Computed values

r²SCAN+U predicts that CoF4 (P21/c) has a computed least direct gap of 1.19 eV.

r²SCAN+rVV10 predicts that orthorhombic PdPt₃Se₄ (#65) has a formation energy of -0.33 eV/atom.

r²SCAN+U predicts that rhombohedral Cl₆CuNaV₂ (#146) has a net magnetic moment of 0.00 μB/atom.

r²SCAN predicts that tetragonal CoGa₄InZr (#123) has a volume of 16.9 Å³/atom.

r²SCAN+rVV10 gives tetragonal GaHg₂Te₄Tl (#121) a net magnetic moment of 0.00 μB/atom.

HSE06+D3 predicts that monoclinic F₃W (#12) has a volume of 13.2 Å³/atom.

PBE predicts that aragonite-type BO₃Sm has a density of 5.99 g/cm³ and an energy above competing phases of 31 meV/atom.

r²SCAN gives orthorhombic As₂CdTe₂ (#20) (remark: the crystal is unstable) an energy given off on taking up O2 of 4.62 eV per molecule.

PBE gives Ca2Pt (Pa-3) a volume of 29.6 Å³/atom.

r²SCAN predicts that cubic AgCs₄H₃ (#221) has a volume of 40.2 Å³/atom.

PBE predicts that orthorhombic Cs₂HfTe₃ (#63) has a volume of 46.6 Å³/atom.

r²SCAN+U+rVV10 gives WMoBr6 (P-31m) a net magnetic moment of 0.00 μB/atom.

spin-polarised G₀W₀@r²SCAN gives triclinic CrMnO₆Rh₂ (#1) (start: r²SCAN) a margin from the conduction edge up to the lowest empty d level by G0W0 from r2SCAN of 0.00 eV.

r²SCAN+rVV10 gives beta-Ni₃Sb (#225) a formation energy of -0.08 eV/atom. Experiment gives Ni3Sb (δ, Pmmn) a formation enthalpy of -75.3 kJ/mol, or -0.195 eV/atom.

r²SCAN gives orthorhombic As₂CuMn₂Ni (#31) a largest atomic moment of 3.93 μB, a magnetisation of 0.00 T, a size of the spin polarisation at Fermi level of 0.0 % and a lead of parallel spins over the best other order of -90 meV per magnetic atom.

PBE predicts that orthorhombic CuS₂ (#58) has a net magnetic moment of 0.00 μB/atom.